formula, system, theory, remark, "log10 of the equilibrium fractional coverage by the intact molecule at 400 °C, ignoring reactions"
amorphous Al2O3 with 7.2 OH per nm², "MoO2Cl2 adsorbed on a full inhibitor layer of butyl(dimethylamino)dimethylsilane (bound by SiMe2(nBu)(NMe2) + H* → SiC6H15* + C2H7N; 2.7 per nm²), less one molecule per cell,, 1.11 nm² cell, gas at 10 Pa", transition-state theory on HSE06-D3(BJ)//r2SCAN+rVV10, not checked against measurements; one patch of a glass that a learned potential made; the reference layer relaxed to a lower form; the slab has a lower form; with estimated vibrations, -5.6